DFT results

LDA predicts that ordered Zr₀.₅Ti₀.₅N(110) surface [#123] (4.4 Å thick film) (remark: doubtful: it includes the strain energy of another functional's geometry) has a surface energy of 1.76 J/m2.

PET-OMat-S+D3(BJ) (machine-learned potential) predicts that MoSTe [R3m] has a formation energy of -0.60 eV/atom.

PET-MAD-S 1.6 (machine-learned potential) predicts that Cl₃HRb₄ [#123] has a formation energy of -1.73 eV/atom.

PBEsol predicts that ordered Hf₀.₇₅Ti₀.₂₅O₂(001) surface [#71] (10.0 Å thick film) has a surface energy of 1.15 J/m2.

PBEsol gives a neutral Si vacancy in LiN₃Si₂ [#36] (36-atom host supercell, chemical potentials taken from the elemental phases) a formation energy of 11.66 eV.

Measurements on CdSnAs2 (I-42d) find a formation enthalpy of -60.7 kJ/mol. PBE+D3 predicts that chalcopyrite CdSnAs2 [I-42d] has a formation energy of -0.15 eV/atom.

PBEsol predicts that NaCl-type AgCl(110) surface (9.6 Å thick film) has a surface energy of 0.39 J/m2.

PBE gives CuILi₂S₃Te [#8] a mean distance from Li to its 4 nearest neighbours of 2.580 Å.

MACE-MPA-0 (machine-learned potential) gives GeZr [#62] a volume of 18.9 Å³/atom.

MACE-MPA-0 (machine-learned potential) gives AsNb₂P₂Ta [#8] a shear modulus (Hill average) of 113.1 GPa, a Young's modulus (Hill average) of 286.9 GPa, a highest zone-centre vibration of the computed cell of 323.4 cm⁻¹, an energy of mixing from Nb3AsP2 and Ta3AsP2 in the Cm structure of 0.027 meV/atom, a Poisson's ratio (Hill average) of 0.269 and a longitudinal speed of sound in a polycrystal of 6.439 km/s.

PBEsol predicts that Cu₃Mn₂ [#12] has a lattice constant a of 8.520 Å, a lattice constant b of 2.609 Å, a lattice constant c of 6.253 Å, a density of 8.365 g/cm³, a mean distance to the nearest neighbour of 2.535 Å and a β of the conventional cell of 120.9 °.

PBE0 gives a freestanding sheet of ordered Cd₀.₅Mg₀.₅Cl₂ [#12] (3-layer-thick film) an electron affinity of 3.04 eV.